Computed values

* TiMnO<sub>4</sub> in P2<sub>1</sub>/c: DFT-r2SCAN magnetic moment per atom 0.00 Bohr magnetons per atom